Simulation summary

crystal	space group	system	functional	remark	result
Sn<sub>3</sub>I<sub>4</sub>Br<sub>2</sub>	Fddd, no. 70	-	r2SCAN+rVV10	-	formation energy -0.60 eV atom⁻¹
double perovskite Sr2AlTaO6	Fm-3m	(311) surface	r²SCAN	-	E<sub>surf</sub> 1.47 J/m^2
ScPt<sub>5</sub>Ge	P4/mmm, no. 123	-	r²SCAN	-	mean atomic volume 16.1 Å³ per atom
Hf3Zr3O10Se2	Pc	-	r2SCAN+rVV10	-	density 8.20 g/cm³; decomposition energy (negative if stable) 32 meV/atom; cohesive energy (E<sub>coh</sub>) 7.42 eV atom⁻¹
Cs2NaYH6	Fm-3m	-	r²SCAN	-	density 3.23 g/cm³; decomposition energy (negative if stable) 64 meV/atom; cohesive energy (E<sub>coh</sub>) 2.44 eV atom⁻¹
BaAl<sub>4</sub>O<sub>7</sub>	Pnma, no. 62	-	derived from HSE06, and from the study of self-trapping (r2SCAN, with the carrier's self-interaction removed), with any spin-orbit correction	-	computed band gap (including any spin-orbit correction) minus the self-trapped hole level depth 3.32 eV
BaFeO<sub>2</sub>	P4<sub>2</sub>/mmc, no. 131	element: O, temperature: 1200, vacancies: 2	PET-OMat corrected by r2SCAN+U, by classical dynamics	-	log₁₀ of the oxygen self-diffusion coefficient (or its upper limit) from molecular dynamics with a DFT-corrected interatomic potential at 1200 K with 2% of O sites vacant -5.68 cm²/s; log O-ion conductivity (or upper bound) at 1200 K with 2% O vacancies -0.20 log₁₀ of S/cm; Arrhenius barrier E<sub>act</sub> for O diffusion at a vacancy fraction of 2% on O sites, by MD with a DFT-corrected force field 0.85 eV
Si<sub>2</sub>AsH<sub>4</sub>	Fddd, no. 70	-	a fit to the RPA's screening (on r2SCAN's bands)	-	range-separation parameter μ 0.93 Å⁻¹
Be<sub>2</sub>SnSiAs<sub>4</sub>	Pc, no. 7	-	HSE	-	computed E<sub>g</sub> (direct) 1.45 eV; computed band gap including spin-orbit coupling 1.34 eV
Zr3WReOsSi3	Pm	(001) surface	r²SCAN	-	E<sub>surf</sub> 2.83 J/m^2
Ir2Si3S3	R-3	-	an optimally tuned hybrid (PBE-based)	-	tuned short-range Hartree–Fock exchange fraction 14.4 %; spread of the WF selected for tuning 1.81 Å²
Sr<sub>16</sub>Ca<sub>7</sub>AlTaW<sub>7</sub>O<sub>48</sub>	P1, no. 1	-	r2SCANh	-	decomposition energy (negative if stable) 22 meV/atom
Ga<sub>18</sub>Al<sub>17</sub>Ge<sub>2</sub>As<sub>35</sub>	P1, no. 1	-	r²SCAN	-	bulk modulus 74 GPa
Sr<sub>3</sub>CuMgP<sub>2</sub>F<sub>3</sub>	P-3m1, no. 164	-	r²SCAN	-	mean atomic volume 19.3 Å³ per atom
Ta<sub>8</sub>Mo<sub>4</sub>AsSe<sub>23</sub>	Cm, no. 8	-	r2SCAN+rVV10	the magnetic order is undecided	maximum on-site magnetic moment 0.09 Bohr magnetons; abs(P(E<sub>F</sub>)) 46 %
BaAl<sub>2</sub>As<sub>2</sub>	P6<sub>3</sub>/mmc, no. 194	-	HSE	-	computed E<sub>g</sub> (direct) 1.02 eV; computed band gap including spin-orbit coupling 0.23 eV
Ag<sub>8</sub>Cu<sub>7</sub>Al<sub>16</sub>RhS<sub>32</sub>	P-42m, no. 111	-	r2SCANh	-	formation energy -0.93 eV atom⁻¹
BeSnF<sub>4</sub>	Pnma, no. 62	-	r2SCAN+rVV10	-	mean atomic volume 13.6 Å³ per atom
Pa<sub>3</sub>Si	I4/mmm, no. 139	-	r²SCAN	-	shear modulus 75 GPa; E 184 GPa
BaMn2Sb2	I4/mmm	(105) surface	r2SCAN+rVV10	-	E<sub>surf</sub> 0.68 J/m^2
Y3AlO6	R-3	-	HSE	-	computed E<sub>g</sub> (direct) 6.37 eV; computed band gap including spin-orbit coupling 6.37 eV
AgMn<sub>2</sub>InTe<sub>4</sub>	I-42m, no. 121	-	r2SCAN+rVV10	-	net spin moment 0.00 Bohr magnetons per atom
Na6O(SO4)2	Fm-3m	-	r2SCAN+rVV10	-	net spin moment 0.00 Bohr magnetons per atom
TiTaRu2	Fm-3m	-	r²SCAN	-	computed energy gap 0.00 eV
Mn<sub>4</sub>Ni<sub>9</sub>Hg<sub>6</sub>	P4/m, no. 83	-	r²SCAN	-	formation energy 0.01 eV atom⁻¹
TbOs<sub>2</sub>P	P2<sub>1</sub>/c, no. 14	(001) surface	r²SCAN	-	vacuum work function 2.38 eV
AgCu<sub>2</sub>Ga<sub>3</sub>O<sub>6</sub>	P-3m1, no. 164	-	DD-r2SCANH with spin-orbit coupling	-	smallest vertical gap relative to the band gap E<sub>g</sub>, both from DD-r2SCANH 1.28 eV
ZrTaC<sub>2</sub>	R-3m, no. 166	-	LDA	-	net spin moment 0.00 Bohr magnetons per atom
PrCu16Zn7AlGe7S32	P1	-	B3LYP	4f levels left out	computed energy gap 1.67 eV
NaBeP	P6<sub>3</sub>/mmc, no. 194	-	r2SCAN+rVV10	-	computed energy gap 1.77 eV
magnesium ultraphosphate	P-1, no. 2	-	r2SCAN+rVV10	-	density 2.62 g/cm³; decomposition energy (negative if stable) 11 meV/atom; cohesive energy (E<sub>coh</sub>) 5.38 eV atom⁻¹
Ba<sub>4</sub>La<sub>2</sub>Fe<sub>3</sub>CrO<sub>12</sub>F<sub>2</sub>	Pmma, no. 51	-	r2SCAN+U	-	net spin moment 0.00 Bohr magnetons per atom